| Formula | Case | Theory | Remark | rms width of the whole ESR spectrum from In, Ga and H hyperfine coupling [mT] | Standard deviation σ of the entire In, Ga and H hyperfine pattern in ESR after removing the nucleus with the largest contribution [mT] | Effective fraction of the ~170-atom cell over which the spin is delocalised (participation ratio) |
|---|---|---|---|---|---|---|
| amorphous InGaZnO4 | O vacancy holding one H (charge 0; as H on metal; the missing O was bonded to 1 In, 1 Ga and 2 Zn; nearest metals Zn at 2.0 Å, Zn at 2.0 Å, Ga at 2.5 Å, In at 2.6 Å and Ga at 3.3 Å) | HSE06 on r2SCAN geometries | not checked against measurements; a learned potential made the glass; this form is never the stable one in HSE06 | 350.4 | 18.4 | 0.041 |